DFT results

When CaBe₂(BO₃)₂ in P1̄, no. 2 is calculated with r2SCAN+rVV10, the shear modulus μ is 62.9 GPa and the Young's modulus is 162 GPa.